DFT results

According to HSE06 on r2SCAN geometries, a Ga atom (bonded to 4 O; 2.74 Å from the defect) at an O vacancy holding one H (charge +1; as H on metal; the missing O was bonded to 2 In and 2 Zn; nearest metals Zn at 1.8 Å, Zn at 1.8 Å, In at 2.6 Å, In at 2.7 Å and Ga at 2.8 Å) in amorphous InGaZnO4 (cooled at 270 K/ps) (remark: such values missed their lab check; a learned potential made the glass) has a quadrupole coupling C_Q of ⁷¹Ga of -12.3 MHz.
According to HSE06 on r2SCAN geometries, a Ga atom (bonded to 4 O; 2.31 Å from the defect) at an O vacancy holding one H (charge +1; as H on metal; the missing O was bonded to 2 Ga and 1 Zn; nearest metals Ga at 1.8 Å, Zn at 2.1 Å, Ga at 2.3 Å, Zn at 2.9 Å and In at 3.2 Å) in amorphous indium gallium zinc oxide with an atomic ratio of In:Ga:Zn = 2:1:2 (remark: such values missed their lab check; a learned potential made the glass) has a quadrupole coupling C_Q of ⁷¹Ga of 27.6 MHz.
At the HSE06 on r2SCAN geometries level, a Ga atom (bonded to 5 O; to 4 O without the defect; 3.81 Å from the defect) at an O vacancy holding one H (charge -1; as H on metal; the missing O was bonded to 3 Ga; nearest metals Ga at 1.7 Å, Ga at 1.9 Å, Ga at 2.3 Å, Ga at 3.4 Å and Ga at 3.6 Å) in Ga$_2$O$_3$ (amorphous) (remark: such values missed their lab check; a learned potential made the glass; metals trap two of the electrons, and in HSE06 such forms are almost never as stable as charge +1) shows a quadrupole coupling C_Q of ⁷¹Ga of 10.5 MHz.
At the DFT-r2SCAN level, a Ga atom (neighbours O at 1.80, 1.81, 1.93 and 1.99 Å; nearest metal Zn at 2.96 Å; 2.63 Å from the defect) at interstitial H (charge +1; as a hydroxyl; nearest metals In at 2.6 Å, Ga at 2.6 Å, In at 2.7 Å, Ga at 2.7 Å and Ga at 3.0 Å) in amorphous indium gallium zinc oxide with an atomic ratio of In:Ga:Zn = 2:2:1 (remark: such values missed their lab check; a learned potential made the glass) shows a quadrupole coupling C_Q of ⁷¹Ga of -39.5 MHz and a field-gradient asymmetry η of 0.29.